Simulation summary

Crystal; Symmetry; Functional; Optical index n; n_max − n_min; measured
RbLiHfTe3; Pnma; r2SCAN, of the electrons alone; 2.634; 0.904; -
monoclinic Ta2B2O7(C2O4); Cm, No. 8; PBE, of the electrons alone, at long wavelengths; 1.656; 0.251; -
FeP4; C2/c; r2SCAN, of the electrons alone; 4.009; 0.349; -
monoclinic YInP2Se6; P2_1, No. 4; r2SCAN, of the electrons alone, at long wavelengths; 2.802; 0.072; -
hexagonal perovskite Ba5Ta4O15; -; r2SCAN, of the electrons alone, at long wavelengths; 2.095; 0.109; -
tetragonal GeO2; I-42d, No. 122; r2SCAN, of the electrons alone, at long wavelengths; 1.620; 0.010; "GeO2 (hexagonal, P3121): size of the birefringence = 0.04; GeO2 (quartz, P3121): refractive index = 1.735"
monoclinic Na2CO3; Cc, No. 9; r2SCAN, of the electrons alone, at long wavelengths; 1.507; 0.142; Na2CO3 (C2/m): refractive index = 1.535 (powder)
HoCuS2; Pnma; r2SCAN, of the electrons alone, at long wavelengths; 2.677; 0.177; -
orthorhombic KBa2Nb3O10; Cmcm, No. 63; r2SCAN, of the electrons alone, at long wavelengths; 2.070; 0.222; -
rhombohedral RbCdScTe3; R3m, No. 160; r2SCAN, of the electrons alone, at long wavelengths; 2.619; 0.357; -
Li2CaTiO4; I-42m; r2SCAN, of the electrons alone, at long wavelengths; 1.877; 0.009; -
monoclinic SrMgZn4P4; C2/m, No. 12; r2SCAN, of the electrons alone, at long wavelengths; 3.217; 0.067; -